{"compound": "FeO(OH)", "space_group": "I41md", "method": "r²SCAN+U", "maximum altermagnetic splitting ΔE_max [eV]": 0.41, "mean altermagnetic spin-splitting energy ⟨ΔE⟩ [eV]": 0.071, "stabilization energy of the best altermagnetic state over the best non-altermagnetic state [meV per magnetic atom]": 19.3}
{"compound": "Sr2CaIrO6", "space_group": "P21/c", "method": "r²SCAN", "maximum altermagnetic splitting ΔE_max [eV]": 0.10, "mean altermagnetic spin-splitting energy ⟨ΔE⟩ [eV]": 0.016, "stabilization energy of the best altermagnetic state over the best non-altermagnetic state [meV per magnetic atom]": 0.2}
{"compound": "Li2CrCl4", "space_group": "Imma", "method": "r²SCAN+U", "maximum altermagnetic splitting ΔE_max [eV]": 0.04, "mean altermagnetic spin-splitting energy ⟨ΔE⟩ [eV]": 0.010, "stabilization energy of the best altermagnetic state over the best non-altermagnetic state [meV per magnetic atom]": 0.6}
{"compound": "orthorhombic KMoF4", "space_group": "Fdd2", "method": "r²SCAN", "maximum altermagnetic splitting ΔE_max [eV]": 0.04, "mean altermagnetic spin-splitting energy ⟨ΔE⟩ [eV]": 0.010, "stabilization energy of the best altermagnetic state over the best non-altermagnetic state [meV per magnetic atom]": 11.1}
{"compound": "Mn(CN)2", "space_group": "P42nm", "method": "r²SCAN", "maximum altermagnetic splitting ΔE_max [eV]": 0.04, "mean altermagnetic spin-splitting energy ⟨ΔE⟩ [eV]": 0.010, "stabilization energy of the best altermagnetic state over the best non-altermagnetic state [meV per magnetic atom]": 0.2}
{"compound": "orthorhombic NaNiF3", "space_group": "Cmcm", "method": "r²SCAN+U", "maximum altermagnetic splitting ΔE_max [eV]": 0.06, "mean altermagnetic spin-splitting energy ⟨ΔE⟩ [eV]": 0.006, "stabilization energy of the best altermagnetic state over the best non-altermagnetic state [meV per magnetic atom]": 0.0}
{"compound": "monoclinic La2AgRuO6", "space_group": "P21/c", "method": "r²SCAN", "maximum altermagnetic splitting ΔE_max [eV]": 0.28, "mean altermagnetic spin-splitting energy ⟨ΔE⟩ [eV]": 0.037, "stabilization energy of the best altermagnetic state over the best non-altermagnetic state [meV per magnetic atom]": -0.2}
{"compound": "orthorhombic ZnMn2Cl6", "space_group": "Pnnm", "method": "r²SCAN+U+rVV10", "maximum altermagnetic splitting ΔE_max [eV]": 0.41, "mean altermagnetic spin-splitting energy ⟨ΔE⟩ [eV]": 0.071, "stabilization energy of the best altermagnetic state over the best non-altermagnetic state [meV per magnetic atom]": 0.2}
{"compound": "tetragonal CuNiF4", "space_group": "I41md", "method": "r²SCAN", "maximum altermagnetic splitting ΔE_max [eV]": 0.12, "mean altermagnetic spin-splitting energy ⟨ΔE⟩ [eV]": 0.023, "stabilization energy of the best altermagnetic state over the best non-altermagnetic state [meV per magnetic atom]": 11.3}
{"compound": "tetragonal Rb2BeCo2S4", "space_group": "P42/nnm", "method": "r²SCAN", "maximum altermagnetic splitting ΔE_max [eV]": 0.25, "mean altermagnetic spin-splitting energy ⟨ΔE⟩ [eV]": 0.081, "stabilization energy of the best altermagnetic state over the best non-altermagnetic state [meV per magnetic atom]": 0.4}
{"compound": "orthorhombic CuFeS2", "space_group": "Pna21", "method": "r²SCAN", "maximum altermagnetic splitting ΔE_max [eV]": 0.08, "mean altermagnetic spin-splitting energy ⟨ΔE⟩ [eV]": 0.011, "stabilization energy of the best altermagnetic state over the best non-altermagnetic state [meV per magnetic atom]": 87.9}
{"compound": "monoclinic FeCO3", "space_group": "C2/c", "method": "r²SCAN+U", "maximum altermagnetic splitting ΔE_max [eV]": 0.11, "mean altermagnetic spin-splitting energy ⟨ΔE⟩ [eV]": 0.025, "stabilization energy of the best altermagnetic state over the best non-altermagnetic state [meV per magnetic atom]": 2.2}
{"compound": "orthorhombic Ni3(OH)2F4", "space_group": "Pmn21", "method": "r²SCAN+U", "maximum altermagnetic splitting ΔE_max [eV]": 0.13, "mean altermagnetic spin-splitting energy ⟨ΔE⟩ [eV]": 0.025, "stabilization energy of the best altermagnetic state over the best non-altermagnetic state [meV per magnetic atom]": 6.3}
{"compound": "tetragonal Mn2CrF6", "space_group": "P42/mnm", "method": "r²SCAN+U", "maximum altermagnetic splitting ΔE_max [eV]": 0.19, "mean altermagnetic spin-splitting energy ⟨ΔE⟩ [eV]": 0.075, "stabilization energy of the best altermagnetic state over the best non-altermagnetic state [meV per magnetic atom]": 4.1}
{"compound": "CrTcSbO6", "space_group": "P-421m", "method": "r²SCAN+U", "maximum altermagnetic splitting ΔE_max [eV]": 0.14, "mean altermagnetic spin-splitting energy ⟨ΔE⟩ [eV]": 0.025, "stabilization energy of the best altermagnetic state over the best non-altermagnetic state [meV per magnetic atom]": 4.9}
{"compound": "brownmillerite Ca2Fe2O5", "method": "r²SCAN+U", "maximum altermagnetic splitting ΔE_max [eV]": 0.03, "mean altermagnetic spin-splitting energy ⟨ΔE⟩ [eV]": 0.007, "stabilization energy of the best altermagnetic state over the best non-altermagnetic state [meV per magnetic atom]": 44.4}
{"compound": "schafarzikite-type NiSb2O4", "method": "r²SCAN+U+rVV10", "maximum altermagnetic splitting ΔE_max [eV]": 0.25, "mean altermagnetic spin-splitting energy ⟨ΔE⟩ [eV]": 0.033, "stabilization energy of the best altermagnetic state over the best non-altermagnetic state [meV per magnetic atom]": 3.3}
{"compound": "tetragonal Ni2(PO4)F", "space_group": "I41/amd", "method": "r²SCAN+U", "maximum altermagnetic splitting ΔE_max [eV]": 0.37, "stabilization energy of the best altermagnetic state over the best non-altermagnetic state [meV per magnetic atom]": 2.9}
{"compound": "tetragonal LiMn2AgSb2", "space_group": "P4222", "method": "r²SCAN", "maximum altermagnetic splitting ΔE_max [eV]": 0.36, "mean altermagnetic spin-splitting energy ⟨ΔE⟩ [eV]": 0.090, "stabilization energy of the best altermagnetic state over the best non-altermagnetic state [meV per magnetic atom]": 7.5}
{"compound": "CaMnF5", "space_group": "C2/c", "method": "r²SCAN+U+rVV10", "maximum altermagnetic splitting ΔE_max [eV]": 0.01, "mean altermagnetic spin-splitting energy ⟨ΔE⟩ [eV]": 0.004, "stabilization energy of the best altermagnetic state over the best non-altermagnetic state [meV per magnetic atom]": 0.0}
{"compound": "tetragonal Cs2BeMn2Se4", "space_group": "P42/nnm", "method": "r²SCAN+rVV10", "maximum altermagnetic splitting ΔE_max [eV]": 0.47, "mean altermagnetic spin-splitting energy ⟨ΔE⟩ [eV]": 0.082, "stabilization energy of the best altermagnetic state over the best non-altermagnetic state [meV per magnetic atom]": 0.0}
{"compound": "KOs2O5(OH)", "space_group": "C2", "method": "r²SCAN+rVV10", "maximum altermagnetic splitting ΔE_max [eV]": 0.36, "mean altermagnetic spin-splitting energy ⟨ΔE⟩ [eV]": 0.079, "stabilization energy of the best altermagnetic state over the best non-altermagnetic state [meV per magnetic atom]": 3.0}
{"compound": "monoclinic Fe2(OH)F5", "space_group": "C2", "method": "r²SCAN+U", "maximum altermagnetic splitting ΔE_max [eV]": 0.22, "mean altermagnetic spin-splitting energy ⟨ΔE⟩ [eV]": 0.038, "stabilization energy of the best altermagnetic state over the best non-altermagnetic state [meV per magnetic atom]": 47.8}
{"compound": "monoclinic MnFeO3", "space_group": "C2", "method": "r²SCAN+U", "maximum altermagnetic splitting ΔE_max [eV]": 0.19, "mean altermagnetic spin-splitting energy ⟨ΔE⟩ [eV]": 0.051, "stabilization energy of the best altermagnetic state over the best non-altermagnetic state [meV per magnetic atom]": 32.8}